Simulation summary

We ran DFT-r2SCAN on Ga substituting for Au in TiRhPtAu [I-4m2] (1 in 8) and found that its a is 4.002 Å, its c-axis length is 7.574 Å, its average distance from the impurity site to the 12 nearest atoms is 2.738 Å and its volume change per atom is -0.630 %.

When a (110) slab of LaNi$_{3}$Zn$_{2}$ [Cmcm, orthorhombic] (12.2 Å thick layer) is calculated with DFT-PBEsol, the surface energy σ is 1.43 J m⁻².

When TlSbO4 [Cmmm] is calculated with MACE-MPA-0 (machine-learned potential) (remark: without LO-TO splitting), the highest phonon wavenumber at q = 0 (without LO–TO splitting) is 663 cm-1.

When a (110) slab of Zr$_{4}$Al [I4/m, tetragonal] (5.0 Å thick layer) is calculated with DFT (LDA) (remark: doubtful: it includes the strain energy of another functional's geometry), the surface energy σ is 2.19 J m⁻².

We ran DFT-r2SCAN on a (100) slab of Ti$_{3}$Ga [Pmmn, orthorhombic] (4.6 Å thick layer) and found that its work function Φ is 4.44 eV.

We ran DFT-HSE06 on the neutral Cu vacancy in Pt$_{2}$CuIn [I4/mmm, tetragonal] (32 atoms per supercell, pure elements as reference) (remark: doubtful: it includes the strain energy of another functional's geometry) and found that its defect formation energy is 0.99 eV.

When a Sn substitutional on In in ZrPdIn$_{2}$ [P4/mmm, tetragonal] (1 out of 16) is calculated with DFT-r2SCAN, the density of electronic states g(E) within roughly 0.4 eV on either side of the Fermi level is 0.401 states/eV per atom.

When Ta$_{4}$CrMo$_{5}$C$_{4}$N$_{6}$ [P3m1, trigonal] (distant pair) is calculated with MS2, the density of electronic states g(E) within roughly 0.4 eV on either side of the Fermi level is 0.263 states/eV per atom.